Computed values

We ran DFT (PBEsol) on the (001) surface of SrSeO4 (Cmcm) (11.3 Å film) and found that its ionization energy is 7.26 eV.